r2SCAN run on V2Pd8Sn in C2/m finished: E_f = -0.33 eV/atom